Calculated properties

We ran r2SCAN-D4//ωB97X-D3(BJ) on the gas-phase dissociative electron attachment e⁻ + W(CO)4(PH3) → W(CO)3(PH3)⁻ + CO (remark: not checked against measurements) and found that its thermochemical onset at 0 K is 0.48 eV.
When the F-loss channel forming HfCl2⁻ in DEA to gaseous HfFCl2 is calculated with CCSD(T)//ωB97X-D3(BJ) (remark: not checked against measurements), the thermochemical onset at 0 K is 5.39 eV.